AlN, O on the N site next to a vacancy on the Al sublattice, charge -1, spin 1/2, about C1 symmetry, nucleus: Al with 4 N at 1.87 to 1.90 Å, 1.87 Å from the atom with the most spin
functional: HSE06
remark: the isotropic part lacks core polarization
²⁷Al Fermi contact coupling A_iso: -28.4 MHz
axial hyperfine coupling constant b of ²⁷Al with A∥ = a + 2b: 0.99 MHz

alpha-Al2O3 (R-3c), C on Al's site next to a vacancy of Al, charge 0, spin 1, about C1 symmetry, nucleus: Al with 6 O at 1.89 to 1.95 Å, part of the defect, 3.71 Å from the atom with the most spin
functional: r2SCAN on HSE06 geometries
remark: the ground state is unsure; the isotropic part lacks core polarization
²⁷Al Fermi contact coupling A_iso: -0.24 MHz
axial hyperfine coupling constant b of ²⁷Al with A∥ = a + 2b: 0.20 MHz

diamond cubic Si (Fd-3m), Al on Si's site next to interstitial C, charge 0, spin 1/2, about C2v symmetry, nucleus: Al with 1 C at 1.88 Å and 2 Si at 2.35 Å, part of the defect, 1.88 Å from the atom with the most spin
functional: DD-PBE0 on HSE06 geometries
remark: the isotropic part lacks core polarization
²⁷Al Fermi contact coupling A_iso: -31.2 MHz
axial hyperfine coupling constant b of ²⁷Al with A∥ = a + 2b: 0.79 MHz